rocksalt LaSe, start: r²SCAN / G0W0@r2SCAN / quasiparticle renormalization factor Z at EF from G₀W₀ on top of r²SCAN: 0.68 / reduction in band dispersion at EF by G₀W₀ corrections to r²SCAN: -50 % / occupied bandwidth from G₀W₀ on top of r²SCAN: 2.10 eV
orthorhombic Al2Co in No. 70, start: r²SCAN / G0W0@r2SCAN / quasiparticle renormalization factor Z at EF from G₀W₀ on top of r²SCAN: 0.64 / reduction in band dispersion at EF by G₀W₀ corrections to r²SCAN: 25 % / occupied bandwidth from G₀W₀ on top of r²SCAN: 11.50 eV
orthorhombic NiVB in No. 62, start: r²SCAN / G0W0@r2SCAN / quasiparticle renormalization factor Z at EF from G₀W₀ on top of r²SCAN: 0.65 / reduction in band dispersion at EF by G₀W₀ corrections to r²SCAN: 6 % / occupied bandwidth from G₀W₀ on top of r²SCAN: 7.03 eV
tetragonal TaHf2C2N in No. 129, start: r²SCAN / G0W0@r2SCAN / quasiparticle renormalization factor Z at EF from G₀W₀ on top of r²SCAN: 0.75 / reduction in band dispersion at EF by G₀W₀ corrections to r²SCAN: -4 % / occupied bandwidth from G₀W₀ on top of r²SCAN: 8.56 eV